Calculated properties

crystal; space group; system; method; result
Au₄Ge; I4/m; -; HSE06; "DOS near EF (about ±0.2 eV) 0.275 states/eV per atom; GH 19.59 GPa; E_VRH 55.91 GPa; elastic constant C11 149.3 GPa; elastic constant C12 119.0 GPa; elastic constant C13 119.1 GPa"
RaCrS₂; P4/nmm; +4.5% biaxial strain in the (001) plane, other dimensions held; PBEsol; "DOS near EF (about ±0.2 eV) 0.217 states/eV per atom; spin polarisation in the vicinity of the Fermi level 96.62 %; largest atomic spin magnetic moment 3.485 μB; magnetocrystalline anisotropy K per atom (K > 0 for an easy axis) 0.075 meV/atom; uniaxial magnetocrystalline anisotropy constant Ku (positive for easy axis) 0.456 MJ/m³; μ_orb of the most magnetic element -0.026 μB"
ScNb₃C₂P₂; P3m1; -; r2SCAN+D3(BJ); DOS near EF (about ±0.2 eV) 0.222 states/eV per atom
Ca₃LaSe₄; Cmmm; -; HSE06; DOS near EF (about ±0.2 eV) 0.230 states/eV per atom
CdPt5Pd2; I4/mmm; +1.8% shear strain between [001] and [100]; PBEsol; "DOS near EF (about ±0.2 eV) 1.172 states/eV per atom; shearing stress 1.589 GPa"
GeHf₂C₂Sn; I4̄m2; -; HSE06; DOS near EF (about ±0.2 eV) 0.310 states/eV per atom
TiPtSe₃Te; Cm; at 1.5 GPa; r2SCAN+rVV10; DOS near EF (about ±0.2 eV) 0.198 states/eV per atom
titanium(IV) carbide (TiC); P6₃/mmc; -; HSE06; "DOS near EF (about ±0.2 eV) 0.171 states/eV per atom; ⟨vF⟩ 6.106 10⁵ m/s"